{"formula": "NiCuAl3", "sg": "P-3m1", "case": "(10-12) surface", "xc": "the study of adsorption in HSE06 (starting from r²SCAN's structures)", "E_ads(H) from HSE06 [eV]": -0.25}
{"formula": "ScNiC2(110) surface", "sg": "P4/nmm, tetragonal", "xc": "the study of adsorption in HSE06 (starting from r²SCAN's structures)", "E_ads(H) from HSE06 [eV]": -0.76, "energy of adsorption of CO from the Heyd–Scuseria–Ernzerhof (HSE06) functional [eV]": -1.76, "ΔE_ads(H) − ΔE_ads(CO) (HSE06) [eV]": 1.00}